DFT results

hydroxylated (101) surface of α-cristobalite SiO2, 4.9 OH nm⁻², all single silanols, reaction O-Zr(C5H5)(NMe2)2* + O3 → O-Zr(C5H5)(NMe2)(NMeCH2-OOOH)* (oxidant's insertion; following O-H* + ZrCp(NMe2)3 → O-Zr(C5H5)(NMe2)2* + HNMe2; the grafted Zr is bonded to one O of the surface), 1.63 nm² supercell by r2SCAN+rVV10 (remark: an electron probably moves on adsorption; the surface has already gained unpaired spins) -> zero-point correction to the activation barrier (from the adsorbed state) -0.06 eV